Simulation summary

1. amorphous InGaZnO4 quenched at 3 K/ps, Ga atom (neighbours O at 1.85, 1.88, 1.92, 1.94 and 2.23 Å; nearest metal Zn at 2.91 Å; 2.34 Å from the defect) at an O vacancy (charge +2; the missing O was bonded to 2 In and 1 Ga; nearest metals Ga at 2.3 Å, In at 2.5 Å, Zn at 2.6 Å, In at 2.9 Å and Zn at 3.2 Å): HSE06 on r2SCAN geometries (remark: such values missed their lab check; a learned potential made the glass; includes a lasting rearrangement of the glass) ⁷¹Ga QCC (C_Q) -29.8 MHz, asymmetry parameter of the nuclear quadrupole interaction 0.46
2. SnSSe/SnSe2 heterobilayer (top/bottom) in AbC/BaC stacking, upper layer Se-Sn-S bottom to top, sites lettered from the bottom, anions in capitals, strained to a common lattice: LDA (remark: not checked against measurements) relative stacking energy (AbC AcB set to zero) 9.99 meV per unit cell, van der Waals gap (distance between facing atomic planes) 2.785 Å, electrostatic potential difference (vacuum above minus vacuum below) -322.9 mV, rigid-layer shear mode frequency 20.9 1/cm, layer-breathing mode (LBM) frequency for rigid layers 30.9 1/cm
3. amorphous In-Ga-Zn oxide (In:Ga:Zn = 3:1:1), O atom (bonded to 2 In and 2 Ga; to 1 In and 3 Ga without the defect; 2.64 Å from the defect) at an O vacancy holding two H (charge 0; as two H on metals; the missing O was bonded to 1 In and 2 Ga; nearest metals Ga at 2.0 Å, Ga at 2.2 Å, In at 2.7 Å, In at 3.4 Å and In at 3.6 Å): HSE06 on r2SCAN geometries (remark: such values missed their lab check; a learned potential made the glass) ¹⁷O QCC (C_Q) 2.86 MHz
4. β-phase Si3N4 (0001) surface functionalized with fluorine at 6.0 atoms/nm² and NH at 6.0 groups/nm², etch step (*N)2SiF2 + H(g) → (*N)SiF2• + *NH (H• breaking the Si-N back bond, from the N side; once the site has reacted with 1 HF; the site also has a dative bond to *NH2), 1.50 nm² cell: HSE06-D3(BJ)//r2SCAN+rVV10 (remark: not checked against measurements) pre-reaction adsorption energy (negative = favorable) -0.03 eV, reaction energy at the most favourable site found (product relative to separated reactants) 0.04 eV